Hf₂NbAg (P4/mmm, no. 123), (110) facet, 9.5 Å slab; GGA-PBEsol; near-Fermi-level density of states (DOS, window half-width ≈ 0.2 eV) 1.116 states/eV per atom
Ti₅AlPb₂ (I4/mcm, no. 140), (101) facet, 11.6 Å slab; HISS; near-Fermi-level density of states (DOS, window half-width ≈ 0.2 eV) 0.573 states/eV per atom
Ca₂Ni₂GaC (Immm, no. 71), (100) facet, 4.0 Å slab; GGA-PBEsol; near-Fermi-level density of states (DOS, window half-width ≈ 0.2 eV) 1.157 states/eV per atom
Mg3WN3 (Cmcm), (001) surface, 8.9 Å film; vdW-DF-cx; near-Fermi-level density of states (DOS, window half-width ≈ 0.2 eV) 0.259 states/eV per atom
Nb₅Ir₄Rh (P4/mmm, no. 123), (101) facet, 8.4 Å slab; GGA-PBEsol; near-Fermi-level density of states (DOS, window half-width ≈ 0.2 eV) 0.897 states/eV per atom
LaRhPdSbAs (P4/nmm, no. 129), (100) facet, 4.5 Å slab; TASK; near-Fermi-level density of states (DOS, window half-width ≈ 0.2 eV) 0.427 states/eV per atom
Sc₅SbSe₄ (Immm, no. 71), (010) facet, 9.7 Å slab; HSE06 hybrid DFT; near-Fermi-level density of states (DOS, window half-width ≈ 0.2 eV) 0.448 states/eV per atom
ordered Sr₂.₅Ca₀.₅Zn₂ (P4/mmm, no. 123), (110) facet, 8.2 Å slab; HSE06 hybrid DFT; near-Fermi-level density of states (DOS, window half-width ≈ 0.2 eV) 0.734 states/eV per atom
Ba₂SrMg (P4/mmm, no. 123), (110) facet, 9.2 Å slab; MS0 (remark: doubtful); near-Fermi-level density of states (DOS, window half-width ≈ 0.2 eV) 1.347 states/eV per atom
CaYSeS (R3m, no. 160), (112̄0) facet, 9.9 Å slab; TM; near-Fermi-level density of states (DOS, window half-width ≈ 0.2 eV) 0.554 states/eV per atom
HgBi₂ (P3̄m1, no. 164), (101̄0) facet, 7.8 Å slab; GGA-PBEsol (remark: doubtful); near-Fermi-level density of states (DOS, window half-width ≈ 0.2 eV) 0.391 states/eV per atom
Ni₂Cu₁₃ (P1̄, no. 2), (100) facet, 8.1 Å slab; HSE06 hybrid DFT; near-Fermi-level density of states (DOS, window half-width ≈ 0.2 eV) 0.273 states/eV per atom
Al₂VO₅ (Cmcm, no. 63), (001) facet, 14.3 Å slab; N12; near-Fermi-level density of states (DOS, window half-width ≈ 0.2 eV) 0.199 states/eV per atom; near-EF spin polarization 100 %; maximum atom-resolved spin moment 1.037 Bohr magnetons
TiVN (P3m1, no. 156), (112̄0) facet, 7.2 Å slab; optB88-vdW; near-Fermi-level density of states (DOS, window half-width ≈ 0.2 eV) 0.678 states/eV per atom; near-EF spin polarization 6.69 %; maximum atom-resolved spin moment 0.932 Bohr magnetons
CaTaGe (P4/nmm, no. 129), (101) facet, 3.6 Å slab; DFT-LDA; near-Fermi-level density of states (DOS, window half-width ≈ 0.2 eV) 0.976 states/eV per atom
Pt₄AuSn (P2₁/m, no. 11), (001) facet, 6.9 Å slab; r2SCAN+SOC; near-Fermi-level density of states (DOS, window half-width ≈ 0.2 eV) 0.757 states/eV per atom